{"formula": "RbLi₂H₃ (11-20)", "sg": "P-3m1", "case": "film 10.0 angstroms in thickness", "xc": "HSE06", "remark": "doubtful: the cells may differ in a second way, such as a distortion that only some of them made, so their differences needn't come from the stated change", "ionization potential (IP) [eV]": 3.52}
{"formula": "iron(II) sulfide (FeS)", "sg": "P4/nmm", "case": "two-dimensional (2D) nanosheet, thickness of 5 layers", "xc": "PBE+D3(BJ)", "remark": "doubtful", "energy of cleavage [J/m²]": 0.55}
{"formula": "willemite-II silicon nitride", "case": "V_Si⁰ center, 28-atom supercell", "xc": "PBE", "total spin magnetic moment of the cell [Bohr magnetons]": 4, "highest spin magnetic moment among all atomic sites [Bohr magnetons]": 0.736}
{"formula": "NiAs-type titanium arsenide (11-20)", "sg": "P6₃/mmc", "case": "film 5.4 angstroms in thickness", "xc": "LDA", "WF [eV]": 4.32}
{"formula": "C₂AsPTe", "case": "two-dimensional (2D) nanosheet", "xc": "PBEsol", "WF [eV]": 4.76}
{"formula": "TiSeTe", "case": "two-dimensional (2D) nanosheet", "xc": "PBEsol", "ionization potential (IP) [eV]": 5.29}
{"formula": "monoclinic LaTaO4", "sg": "P21/c", "case": "(001) surface, 11.5 Å film", "xc": "PBEsol", "calculated E_gap [eV]": 3.89}
{"formula": "SnGeSi6", "sg": "P-42m", "case": "neutral Ge vacancy, 32-atom cell", "xc": "PBEsol", "average outward displacement of the defect's nearest neighbors [angstrom]": -0.322, "largest displacement magnitude among host-lattice atoms [angstrom]": 0.570}
{"formula": "CdI2", "case": "S substituting for I in a sheet, under +1% of biaxial strain in its plane, 4.17% S", "xc": "PBEsol", "separation of the outermost nuclei along the surface normal [angstrom]": 3.494, "mean dopant–neighbour distance over the 3 closest atoms [angstrom]": 2.583, "per-atom area change ΔA/A_0 [%]": 0.000}
{"formula": "ordered InAl₀.₅Ga₀.₅S₃", "sg": "R3", "xc": "PET-MAD-S 1.6+D3(BJ) (machine-learned potential)", "bulk modulus K [GPa]": 93}
{"formula": "Al2CS", "sg": "R3m", "xc": "PBE", "cell volume per atom [A^3/atom]": 15.7}
{"formula": "RbBSe₃ (001)", "sg": "P2₁/c", "case": "film 8.9 angstroms in thickness", "xc": "HSE06@PBE", "calculated E_gap [eV]": 2.68}
{"formula": "bcc vanadium (110)", "case": "film 8.5 angstroms in thickness", "xc": "WC", "remark": "doubtful: it includes the strain energy of another functional's geometry", "surface energy per unit area [J/m²]": 2.57, "experiment": "V (bcc, Im-3m): mean surface energy = 2.5 J/m²"}
{"formula": "ordered K₀.₅Na₀.₅Au (110)", "sg": "P4/mmm", "case": "film 5.3 angstroms in thickness", "xc": "PBE", "mean nearest-neighbour distance [angstrom]": 3.056, "film thickness t from the outermost nuclear positions [angstrom]": 3.010, "minimum nearest-neighbour distance [angstrom]": 2.938}
{"formula": "TiGeSi (110)", "sg": "F222", "case": "film 6.3 angstroms in thickness", "xc": "r2SCAN", "surface energy per unit area [J/m²]": 1.58}
{"formula": "Ba₃Al₂Si₂", "sg": "Immm", "case": "V_Si⁰ center, 35-atom simulation cell, with respect to the elemental phases", "xc": "PBEsol", "formation energy E_f [eV]": 2.01}
{"formula": "Lu₂Pd₂Pb", "sg": "P4/mbm", "xc": "LDA", "calculated E_gap [eV]": 0.00}
{"formula": "TiSi₃C₄ (11-20)", "sg": "P3m1", "case": "film 4.7 angstroms in thickness", "xc": "LDA", "remark": "doubtful: it includes the strain energy of another functional's geometry", "surface energy per unit area [J/m²]": 2.70}
{"formula": "orthorhombic molybdenum nickel boride", "xc": "PBEsol", "density of electronic states g(E) within roughly 0.2 eV on either side of the Fermi level [states/eV per atom]": 0.364}
{"formula": "MnSe", "sg": "Fm-3m", "xc": "LDA", "calculated E_gap [eV]": 0.00, "experiment": "MnSe (NaCl type, Fm-3m): band gap = 2.5 eV"}
{"formula": "Rb₃TaO₈", "sg": "I-42m", "case": "V_Rb⁰ center (12-fold site), 24-atom simulation cell, with respect to the elemental phases", "xc": "r2SCAN", "formation energy E_f [eV]": 4.54}
{"formula": "Co₂Cu", "sg": "P-3m1", "case": "Fe_Co center (site 1 of 4), x_Fe = 12.5%", "xc": "PBEsol", "lattice parameter along the a axis [angstrom]": 2.465, "cell parameter along the c axis [angstrom]": 24.49, "mean dopant–neighbour distance over the 12 closest atoms [angstrom]": 2.506, "lattice volume change on a per-atom basis [%]": 0.495}
{"formula": "ordered Ge₀.₂₅Sn₀.₂₅Si₀.₅O₂", "sg": "P2/m", "xc": "optB86b-vdW", "average electron effective mass [m₀]": 0.30}
{"formula": "ordered Hf₀.₈Ti₀.₂C", "sg": "C2/m", "case": "Sc_Hf center (site 2 of 2), substituted fraction x = 1/12", "xc": "PBEsol", "substitution energy [eV]": 1.09}
{"formula": "ordered WGe₀.₂₅Si₁.₇₅", "sg": "Amm2", "case": "V_Si⁰ center (site 5 of 5), 24-atom supercell", "xc": "r2SCAN", "average outward displacement of the defect's nearest neighbors [angstrom]": -0.025, "largest displacement magnitude among host-lattice atoms [angstrom]": 0.137}
{"formula": "TaNbN (11-20)", "sg": "P3m1", "case": "film 7.7 angstroms in thickness", "xc": "r2SCAN", "remark": "doubtful: it includes the strain energy of another functional's geometry", "surface energy per unit area [J/m²]": 2.76}
{"formula": "WTiC₂ (11-20)", "sg": "R-3m", "case": "film 9.1 angstroms in thickness", "xc": "PBEsol", "mean nearest-neighbour distance [angstrom]": 2.090, "film thickness t from the outermost nuclear positions [angstrom]": 7.731, "minimum nearest-neighbour distance [angstrom]": 2.015}
{"formula": "ordered Ta₀.₅Nb₀.₅N (11-20)", "sg": "P-6m2", "case": "film 4.4 angstroms in thickness", "xc": "PBEsol", "density of electronic states g(E) within roughly 0.2 eV on either side of the Fermi level [states/eV per atom]": 0.830}
{"formula": "Ga₆P₅N", "sg": "P31m", "xc": "PBE", "formation energy from the elements [eV per atom]": -0.36}
{"formula": "NiAgIn3", "sg": "P3m1", "case": "(11-20) surface, 4.6 Å film", "xc": "PET-OMat-S (machine-learned potential)", "surface energy per unit area [J/m²]": 0.57}
{"formula": "Li₂FCl (11-20)", "sg": "P3m1", "case": "film 14.2 angstroms in thickness", "xc": "PBE", "mean nearest-neighbour distance [angstrom]": 1.961, "film thickness t from the outermost nuclear positions [angstrom]": 13.19, "minimum nearest-neighbour distance [angstrom]": 1.781}
{"formula": "HfC", "case": "(001) film, about 14 Å thick, with Ti for the outermost Hf", "xc": "PBEsol", "WF [eV]": 4.83}